Crystal	Symmetry	Functional	Result
potassium gadolinium fluoride (K3GdF6)	P21/c, No. 14	r²SCAN	number of electrons in occupied 3p states per K atom 6.0; DOS-weighted average of E − E_VBM over occupied K 3p states -10.06 eV; number of electrons in occupied 5d states per Gd atom 1.0; DOS-weighted average of E − E_VBM over occupied Gd 5d states -1.97 eV; number of electrons in occupied 4f states per Gd atom 7.1; DOS-weighted average of E − E_VBM over occupied Gd 4f states -0.64 eV
rhodium platinum germanide (RhPtGe2)	Pmc21, No. 26	r²SCAN	reflectance (λ = 450 nm) 52 %; reflectance (λ = 550 nm) 51 %; reflectance (λ = 633 nm) 49 %; reflectance (λ = 650 nm) 49 %
strontium copper neptunium oxide (SrCuNpO5)	P-1, No. 2	r²SCAN	formation energy from the elements -2.6 eV/atom
ScZr2Sn	P4/mmm	r²SCAN	plasma energy ħω_p 3.40 eV; vF,rms 2.95 ×10⁵ m/s; product of resistivity and mean free path 13.7 ×10⁻¹⁶ Ω m²; smallest intraband plasma frequency 3.29 eV; plasma frequency along the direction where it is highest 3.46 eV; product of resistivity and electron mean free path along the most favourable axis 13.3 ×10⁻¹⁶ Ω m²